First-principles data

crystal, case, theory, remark, barrier height from the adsorbed reactant to the transition state [eV]
the reaction Rh(acac)(CO)2* → Rh(acac)(CO)* + CO* on Rh(111) precovered with 23.5 B per nm², "1.57 nm² cell, acac: acetylacetonate", r2SCAN+rVV10//rev-vdW-DF2, "the same calculation in rev-vdW-DF2 missed its lab check on clean surfaces' barriers; the surface itself rearranges; the layer has a lower arrangement that the search missed; the search may have missed a lower arrangement of the layer; only an estimate, as no saddle converged; the slab's lower magnetic state isn't used", 1.15
decomposition of surface-bound CH3CH2C(O)CHCHCHC to surface-bound CH3CH2C(O)CHCCHC and hydrogen adatom on Ru(0001), -, rev-vdW-DF2, this method missed its lab check, 0.37